Compound; System; Theory; Remark; Barrier height referenced to the adsorbed state [eV]; Relative energy of the transition state (zero = separated reactants) [eV]; ΔE‡_rev [eV]
H-precovered InN(0001̄); reaction AlCH3(g) + H* → AlH(CH3)* (insertion in a surface bond) at a surface N atom, H on three top atoms in four, 1.30 nm² cell; RPBE//r²SCAN+rVV10; not checked against measurements; 1.91; -0.28; 1.71